According to r2SCAN+rVV10, a slab model of the tetragonal Hf0.5Zr0.5O2 (101) surface (P42/nmc, free-standing, 5 cation layers) (indices based on a 3.6 × 3.6 × 5.2 Å unit cell, layered Hf/Zr ordering, 1 adsorbed H2O per face, 45 Å² surface cell) (remark: not checked against measurements) has a surface stress f along the 7.16 Å cell axis (f > 0 for tension) of 2.01 N/m, a surface stress component perpendicular to the 7.16 Å axis (positive in tension) of 3.36 N/m and an unsigned shear surface stress along the cell's 7.16 Å side of 0.18 N/m.